We ran ωB97M-V//ωB97X-D3(BJ) on gaseous FeCpH(CO)2 (name: dicarbonyl(cyclopentadienyl)hydridoiron) and found that its Fe 3d character of the vertically ionized orbital is 76 %, its C 2p character of the vertically ionized orbital is 14 %, its O 2p character of the vertically ionized orbital is 8 % and its r.m.s. radius of the orbital that loses an electron on vertical ionisation is 1.3 Å. When gaseous FeCpCl (name: chloro(cyclopentadienyl)iron) is calculated with ωB97M-V//ωB97X-D3(BJ), the Fe 3d character of the vertically ionized orbital is 97 % and the r.m.s. radius of the orbital that loses an electron on vertical ionisation is 0.9 Å.